First-principles data

With Meep, on r²SCAN, we obtain for Y4AlN3 (P63/mmc) a 365 nm extinction ratio as a wire-grid polarizer of 12.5 dB and a transmittance of the wire-grid polariser at a wavelength of 365 nm of 68 %. Calculations on Co2 In1 Mg2 (P4/mbm, tetragonal) (gap: own, wavelength: 365, period: 100, width: 30, height: 150) with Meep, on r²SCAN with the gap of VASP's r²SCAN yield a 365 nm extinction ratio as a wire-grid polarizer of 31.1 dB and a transmittance of the wire-grid polariser at a wavelength of 365 nm of 69 %. Calculations on N5 Sr2 W2 (Ima2, orthorhombic) (gap: HSE06, wavelength: 365, period: 100, width: 30, height: 150) with Meep, on r²SCAN yield a 365 nm extinction ratio as a wire-grid polarizer of 25.2 dB and a transmittance of the wire-grid polariser at a wavelength of 365 nm of 67 %. Calculations on N1 Re3 (P-6m2, hexagonal) (gap: HSE06, wavelength: 365, period: 100, width: 30, height: 200) with Meep, on r²SCAN+rVV10 (remark: a lower bound) yield a 365 nm extinction ratio as a wire-grid polarizer of 66.5 dB. Calculations on Ir1 O6 Sc2 (P4_2/mnm, tetragonal) (gap: own, wavelength: 365, period: 100, width: 30, height: 150) with Meep, on r²SCAN yield a 365 nm extinction ratio as a wire-grid polarizer of 4.2 dB and a transmittance of the wire-grid polariser at a wavelength of 365 nm of 67 %. With Meep, on r²SCAN, we obtain for Hf3TiN4 (R-3m) a 365 nm extinction ratio as a wire-grid polarizer of 2.1 dB and a transmittance of the wire-grid polariser at a wavelength of 365 nm of 41 %. Calculations on Ta3VS6 (P6322) with Meep, on r²SCAN+rVV10 yield a 365 nm extinction ratio as a wire-grid polarizer of 19.2 dB and a transmittance of the wire-grid polariser at a wavelength of 365 nm of 71 %. With Meep, on r²SCAN, we obtain for C2 Hf1 Ta3 (P3m1, trigonal) a 365 nm extinction ratio as a wire-grid polarizer of 30.9 dB and a transmittance of the wire-grid polariser at a wavelength of 365 nm of 65 %. With Meep, on r²SCAN, we obtain for Al4 Ta11 (P2/m, monoclinic) a 365 nm extinction ratio as a wire-grid polarizer of 29.9 dB and a transmittance of the wire-grid polariser at a wavelength of 365 nm of 66 %. Calculations on N4 Sc3 Ta1 (P6_3/mmc, hexagonal) with Meep, on r²SCAN yield a 365 nm extinction ratio as a wire-grid polarizer of 21.9 dB and a transmittance of the wire-grid polariser at a wavelength of 365 nm of 67 %. Calculations on Sc3 Si1 Te2 (R-3m, rhombohedral) with Meep, on r²SCAN yield a 365 nm extinction ratio as a wire-grid polarizer of 22.3 dB and a transmittance of the wire-grid polariser at a wavelength of 365 nm of 67 %. With Meep, on r²SCAN, we obtain for NiRh3O6 (P2/m) a 365 nm extinction ratio as a wire-grid polarizer of 25.3 dB and a transmittance of the wire-grid polariser at a wavelength of 365 nm of 66 %. Calculations on Ir1 Pr2 Ru1 Si2 (P-4m2, tetragonal) with Meep, on r²SCAN yield a 365 nm extinction ratio as a wire-grid polarizer of 26.1 dB and a transmittance of the wire-grid polariser at a wavelength of 365 nm of 65 %. Calculations on Hg1 Mg2 (Pnma, orthorhombic) with Meep, on r²SCAN yield a 365 nm extinction ratio as a wire-grid polarizer of 24.6 dB and a transmittance of the wire-grid polariser at a wavelength of 365 nm of 79 %. With Meep, on r²SCAN, we obtain for Al4 C6 Zr3 (R-3m, rhombohedral) a 365 nm extinction ratio as a wire-grid polarizer of 18.2 dB and a transmittance of the wire-grid polariser at a wavelength of 365 nm of 70 %. With Meep, on r²SCAN, we obtain for Nb1 O12 Sb6 (R-3, rhombohedral) a 365 nm extinction ratio as a wire-grid polarizer of 3.3 dB and a transmittance of the wire-grid polariser at a wavelength of 365 nm of 90 %. Calculations on Se4 Sn1 Y5 (I4/m, tetragonal) with Meep, on r²SCAN yield a 365 nm extinction ratio as a wire-grid polarizer of 14.6 dB and a transmittance of the wire-grid polariser at a wavelength of 365 nm of 65 %. Calculations on layered perovskite Sr2MoO4 (I4/mmm, tetragonal) with Meep, on r²SCAN yield a 365 nm extinction ratio as a wire-grid polarizer of 2.0 dB and a transmittance of the wire-grid polariser at a wavelength of 365 nm of 90 %. With Meep, on r²SCAN, we obtain for O1 Si1 Y3 (Pnma, orthorhombic) a 365 nm extinction ratio as a wire-grid polarizer of 20.4 dB and a transmittance of the wire-grid polariser at a wavelength of 365 nm of 65 %. Calculations on Pd1 Sb2 Y2 (P-4m2, tetragonal) with Meep, on r²SCAN+rVV10 yield a 365 nm extinction ratio as a wire-grid polarizer of 27.6 dB and a transmittance of the wire-grid polariser at a wavelength of 365 nm of 66 %. With Meep, on r²SCAN, we obtain for C1 O1 Ti2 (I4_1/amd, tetragonal) a 365 nm extinction ratio as a wire-grid polarizer of 13.5 dB and a transmittance of the wire-grid polariser at a wavelength of 365 nm of 72 %. Calculations on Hf4 Ir1 Ni1 (I422, tetragonal) with Meep, on r²SCAN yield a 365 nm extinction ratio as a wire-grid polarizer of 25.2 dB and a transmittance of the wire-grid polariser at a wavelength of 365 nm of 65 %. With Meep, on r²SCAN+rVV10 with the gap of HSE06, we obtain for beta-VO(SO4) (Pnma, orthorhombic) a 365 nm extinction ratio as a wire-grid polarizer of 0.0 dB and a transmittance of the wire-grid polariser at a wavelength of 365 nm of 96 %. With Meep, on r²SCAN, we obtain for S1 Sc3 Se3 (Cm, monoclinic) a 365 nm extinction ratio as a wire-grid polarizer of 18.6 dB and a transmittance of the wire-grid polariser at a wavelength of 365 nm of 70 %.